Simulation summary

DFT (r2SCAN) run on amorphous InGaZnO4 of low density (4.75 g/cm³), Ga atom (bonded to 4 O; 2.46 Å from the defect) at interstitial H (charge +1; as a hydroxyl; nearest metals Zn at 2.4 Å, Ga at 2.5 Å, Zn at 2.7 Å, Zn at 3.3 Å and Zn at 3.3 Å) (remark: not checked against measurements; a learned potential made the glass; includes a lasting rearrangement of the glass; without the cell's charged background, about 0.2 eV higher per unit of positive charge; with the core hole its sign may differ) finished: initial-state Ga 1s core-level shift (CLS) from the mean Ga binding energy in the defect-free film = -0.02 eV, initial-state Ga 1s core-level binding energy shift relative to the same atom in the defect-free structure = 0.44 eV